r2SCAN predicts that InYS₃ [P2₁/m, #11] has a lowest frequency by r2SCAN among the optical phonons at the zone's centre and the waves that double the cell of 31 cm⁻¹.